DFT results

neptunium hydride NpH$_3$ [#164], strontium substituting for neptunium, 1 in 12 by HSE06 -> density of states within about 0.4 eV of the Fermi energy 0.121 states/eV per atom, spin polarisation in the vicinity of the Fermi level -22.09 %, total magnetic moment per cell 4.696 μB, highest spin magnetic moment among all atomic sites 3.050 μB
intermetallic BaMg$_2$AgIn [#107] by HSE06 -> density of states within about 0.4 eV of the Fermi energy 0.625 states/eV per atom
copper cadmium indium oxide CuCd$_6$InO$_8$ [#111] by r2SCAN -> density of states within about 0.4 eV of the Fermi energy 0.154 states/eV per atom, spin polarisation in the vicinity of the Fermi level -58.40 %, highest spin magnetic moment among all atomic sites 0.432 μB
HfSn$_3$S$_7$Te [#156], indium substituting for hafnium, 1 in 4 by GAM -> density of states within about 0.4 eV of the Fermi energy 0.226 states/eV per atom
intermetallic TiMo$_5$Al$_2$ [#166], zinc substituting for aluminum, 1 in 8 by HISS -> density of states within about 0.4 eV of the Fermi energy 0.841 states/eV per atom
NbCo4Ni [F-43m], neutral Ni vacancy, 24-atom cell by PBEsol -> density of states within about 0.4 eV of the Fermi energy 1.423 states/eV per atom, spin polarisation in the vicinity of the Fermi level -51.45 %, total magnetic moment per cell 15.32 μB, highest spin magnetic moment among all atomic sites 1.042 μB
Heusler MnRu$_2$Sb, cobalt substituting for manganese, 1 in 8 by r2SCAN -> density of states within about 0.4 eV of the Fermi energy 0.569 states/eV per atom, spin polarisation in the vicinity of the Fermi level 70.07 %, total magnetic moment per cell 30.9 μB, highest spin magnetic moment among all atomic sites 3.831 μB
intermetallic TaWCo$_9$Cu [#160], niobium substituting for tantalum, 1 in 4 by r2SCAN -> density of states within about 0.4 eV of the Fermi energy 0.743 states/eV per atom, spin polarisation in the vicinity of the Fermi level -60.86 %, total magnetic moment per cell 38.96 μB, highest spin magnetic moment among all atomic sites 1.641 μB
niobium molybdenum aluminum carbide Nb$_2$Mo$_2$AlC$_3$ [#194], cadmium substituting for aluminum, 25% Cd by r2SCAN+SOC -> density of states within about 0.4 eV of the Fermi energy 0.417 states/eV per atom
intermetallic Cd$_2$Ir$_2$Al$_3$Sn [#8] by r2SCAN -> density of states within about 0.4 eV of the Fermi energy 0.332 states/eV per atom, energy of mixing ΔE$_{mix}$ (reference states: CdIrSn$_2$ and CdIrAl$_2$, both in space group Cmcm) -14.07 meV per atom
intermetallic Sc$_2$Pd$_3$Al [#164] by r2SCAN -> density of states within about 0.4 eV of the Fermi energy 0.527 states/eV per atom
intermetallic MgMnPt$_2$ [#123], molybdenum substituting for manganese, 1 in 8 by r2SCAN (remark: not the ground state) -> density of states within about 0.4 eV of the Fermi energy 0.353 states/eV per atom, spin polarisation in the vicinity of the Fermi level 10.86 %, total magnetic moment per cell 33.36 μB, highest spin magnetic moment among all atomic sites 4.130 μB